Simulation summary

B3As2N (space group Cmc21) by GFN1-xTB (tight binding) → mean atomic volume 10.4 Å3/atom
MnP2GeSe6, neutral Ge-on-P antisite in a sheet, 30-atom simulation cell, with respect to the elemental phases by GGA-PBEsol → formation energy -0.46 eV